Simulation summary

According to transition-state theory on r2SCAN+rVV10 (no better than guessing on published processes), the initial uptake of tetrakis(dimethylamido)hafnium after the inhibitor 3-hexyne (100 Pa; a layer with a one-molecule gap in each cell wherever it stays) on bare W(110) versus AlN(0001), with NH2 on three in four of the top Al atoms and NH3 on the rest (precursor at 10 Pa) (remark: this method missed its lab check on sticking probabilities; first steps on ideal surfaces, not a film's selectivity; this approach missed its lab check on selectivity; uptake on W(110) is rough) has a log10(R_W(110)/R_AlN) for uptake at 150 °C of 0.8, a log10(R_W(110)/R_AlN) for uptake at 250 °C of 0.2 and a log10(R_W(110)/R_AlN) for uptake at 350 °C of -0.2.